Calculated properties

CrGeON (space group P4/nmm) by r2SCAN+rVV10 => closest Cr–N contact distance 1.93 angstrom, closest Ge–O contact distance 2.07 angstrom